Simulation summary

We ran r²SCAN on sulfur interstitial at the Σ75 asymmetric grain boundary (3 4̄ 0)/(2 1̄1 10) in face-centered cubic copper, misorientation angle 52.2° (position 1 in the MLIP stability order of 62 sites (most stable = 1), coverage of 1.04 solute atoms per nm²) (remark: the solute changed the boundary's structure) and found that its shortest S-Cu distance is 2.26 Å, its Bader charge of the S solute is -0.80 e and its Voronoi volume of the S solute is 11.6 Å³. When the 4-formula-unit SrTiO₃ perovskite supercell with 1 Zr substituted for Ti (pseudomorphic (001) layer, equibiaxial strain 0%, crystal symmetry P1, pseudocubic axis convention a ≤ b) is calculated with PBEsol (remark: not checked against measurements; for one orientation of the dopants; the cell is polar, so this may be a frozen ferroelectric's response; omits the quantum motion that keeps real SrTiO3 non-polar; includes local shifts around the defects), the ionic polarization from formal charges is 16.6 μC/cm².